Simulation summary

HSE run on C1 Hf1 W1 (space group P31m) finished: bulk elastic modulus = 266 GPa
HSE run on Ga1 In3 Rh3 (space group R-3m) finished: bulk elastic modulus = 148 GPa
MACE-MPA-0 (machine-learned potential) run on Mg2Ir3Zn3 (space group Amm2) finished: bulk elastic modulus = 140 GPa
GGA-PBEsol run on Pd2 Pt1 Zn3 Zr3 (space group P-62m) finished: bulk elastic modulus = 145 GPa
PET-OMat-S (machine-learned potential) run on Au1 Ga1 Sc1 (space group P6_3/mmc) finished: bulk elastic modulus = 100 GPa
PET-MAD-S 1.6 (machine-learned potential) run on Au1 Mg1 Pd1 Zn5 (space group C2/m) finished: bulk elastic modulus = 86 GPa
PET-OMat-S (machine-learned potential) run on As2 Bi1 P2 Sb3 Sc8 (space group C2/m) finished: bulk elastic modulus = 75 GPa
HSE run on Cl3 In1 K2 (space group Immm) finished: bulk elastic modulus = 18 GPa
DFT-LDA run on Si2 Y3 (space group P4/mbm) finished: bulk elastic modulus = 86 GPa
PET-OMat-S (machine-learned potential) run on RhCo (space group P4/mmm) finished: bulk elastic modulus = 68 GPa
PET-MAD-S 1.6 (machine-learned potential) run on P1 Pd6 Sb2 (space group P-62m) finished: bulk elastic modulus = 130 GPa
PET-MAD-S 1.6 (machine-learned potential) run on Ga1 Ir3 Y2 (space group P6_3/mmc) finished: bulk elastic modulus = 158 GPa
GGA-PBEsol run on O3 Re1 Sr1 (space group C2/m) finished: bulk elastic modulus = 94 GPa
GGA-PBEsol run on RuNi4Al5 (space group P4/mmm) finished: bulk elastic modulus = 180 GPa
MEAM (force field) run on Al9 Co4 Ni2 (space group R3) finished: bulk elastic modulus = 121 GPa
MACE-MPA-0 (machine-learned potential) run on Ni1 Ru1 Si1 (space group Pnma) finished: bulk elastic modulus = 237 GPa
GGA-PBEsol run on SnGeSeTe (space group Cc) finished: bulk elastic modulus = 40 GPa
PET-OMat-S (machine-learned potential) run on ScAsS (space group P4/nmm) finished: bulk elastic modulus = 89 GPa
Stillinger-Weber (force field) run on Hg3Zn3SeS3Te2 (space group Cm) finished: bulk elastic modulus = 69 GPa
SevenNet-l3i5 (machine-learned potential) run on V4Mo5 (space group C2/m) finished: bulk elastic modulus = 239 GPa
GGA-PBEsol run on Y3PdCu2 (space group P4/mmm) finished: bulk elastic modulus = 84 GPa
r²SCAN run on Br2 Cs1 H1 (space group I4/mcm) finished: bulk elastic modulus = 11 GPa
GGA-PBEsol run on Sc6Al2O (space group Fm-3m) finished: bulk elastic modulus = 84 GPa
PET-OMat-S (machine-learned potential) run on Ca4H6BrCl (space group C2/m) finished: bulk elastic modulus = 43 GPa
GGA-PBEsol run on ScZr8 (space group I4/mmm) finished: bulk elastic modulus = 90 GPa
PET-OMat-S (machine-learned potential) run on Co3 Mo1 Si3 Ti2 (space group Amm2) finished: bulk elastic modulus = 197 GPa
EAM (force field) run on Co3 Cu1 Ni1 (space group Cm) finished: bulk elastic modulus = 169 GPa
GGA-PBEsol run on Ga3 Ge2 Ir1 Sc1 Y2 (space group Amm2) finished: bulk elastic modulus = 106 GPa
PET-MAD-S 1.6 (machine-learned potential) run on Ba1 Pd1 Rh1 Sb2 (space group P4/nmm) finished: bulk elastic modulus = 84 GPa
r²SCAN run on Cs4 Pd2 Se1 Te3 (space group Pm) finished: bulk elastic modulus = 24 GPa
MACE-MPA-0 (machine-learned potential) run on Fe5 Ir4 (space group I4/mmm) (remark: not the ground state) finished: bulk elastic modulus = 196 GPa
r²SCAN+rVV10 run on Ti2PtSe6 (space group P-31m) finished: bulk elastic modulus = 34 GPa